Simulation summary

Q: What does RPBE on rescaled r²SCAN geometries give for interstitial argon in tetragonal CuAl₂ [I4/mcm] (in equilibrium with argon at 1 bar, assuming no compound precipitates) (remark: not checked against measurements; the small cell strains the interstitial, raising its energy)?
A: The base-10 logarithm of the solid solubility of argon at 100 °C in atoms per matrix atom is -87.1, the base-10 logarithm of the solid solubility of argon at 400 °C in atoms per matrix atom is -51.3 and the base-10 logarithm of the solid solubility of argon at 800 °C in atoms per matrix atom is -34.7.